We ran DFT (r2SCAN) on A15 V3Si (Pm-3n) (+1.6% uniaxial strain along [111], other dimensions held) and found that its mean nearest-neighbour distance is 2.421 Å, its min. Si–1NN distance is 2.629 Å and its d_max from Si to its first coordination shell is 2.630 Å.
When Li3Te2 (P4mm) is calculated with optB88-vdW, the formation enthalpy is -0.82 eV atom⁻¹.